DFT results

With DFT (r2SCAN), we obtain for orthorhombic K2AuAlAs2 (Ibam, No. 72) a volume per atom of 25 A^3/atom.
With PBEsol+DMFT at 600 K with a fixed double counting, we obtain for ZrWCo4Ga2 (P4/mmm) (double counting: fixed, kelvin: 600) a magnetic-ion PDOS normalized to the total DOS at the poorer DMFT gap edge (0 when the gap is absent or determined by a wide band) of 0.0 %.
With r²SCAN+rVV10, we obtain for orthorhombic BaLaAuTe3 (Cmcm, No. 63) a bulk modulus K of 39 GPa.
Calculations on orthorhombic BaSiS3 (P2_12_12_1, No. 19) with r²SCAN+rVV10 yield a volume per atom of 25 A^3/atom.